We ran HSE06 on a neutral Al-on-As antisite in zinc-blende AlAs (space group F-43m) (32-atom cell) (remark: doubtful) and found that its total spin moment per cell is 0.250 Bohr magnetons and its largest local magnetic moment (spin contribution) is 0.019 Bohr magnetons.

When Co substituting for Pd in Na2PdC2 (space group P-3m1) (1 in 6) is calculated with PBEsol, the total spin moment per cell is 1.013 Bohr magnetons and the largest local magnetic moment (spin contribution) is 1.299 Bohr magnetons.